Simulation summary

Sn4SeS5 in C2/m | r2SCAN+rVV10 | highest phonon frequency: 292 cm-1 | mean phonon frequency: 154 cm-1 | Debye temperature of the mean phonon frequency: 296 K | widest phonon gap: 7 cm-1 | zero point energy: 28.7 meV/atom | isochoric specific heat at 298 K: 0.331 J/(g K)
Mg2Sc3TiS8 in R-3m | r2SCAN (remark: has imaginary modes; may be too low, without LO-TO splitting) | highest phonon frequency: 396 cm-1